{"formula": "BaPb7Zr7TcO24", "sg": "#146", "xc": "r2SCAN meta-GGA", "crystal density [g/cm^3]": 7.88, "signed distance to the hull of all other phases (positive above) [meV per atom]": 35, "cohesive energy of the solid [eV/atom]": 6.05}